Computed values

We ran PBEsol on D019 YAl3 (space group P63/mmc) and found that its average DOS within approximately ±0.4 eV of the Fermi level is 0.343 states/eV per atom.
We ran BEEF-vdW on substitutional Zn on the Si site in GaRh2CaSi (space group I4mm, No. 107) (1 in every 5 substituted) and found that its average DOS within approximately ±0.4 eV of the Fermi level is 0.406 states/eV per atom.
When a neutral Se-site vacancy (next to 2 Sb and 1 Ti) in a sheet of TiSbSe4 (supercell of 36 atoms) is calculated with HSE06, the average DOS within approximately ±0.4 eV of the Fermi level is 0.197 states/eV per atom.
We ran r2SCAN+SOC on a neutral C-site vacancy (site 2 of 2) in Nb3Ta5C2N2 (space group P3m1, No. 156) (supercell of 48 atoms) and found that its average DOS within approximately ±0.4 eV of the Fermi level is 0.409 states/eV per atom.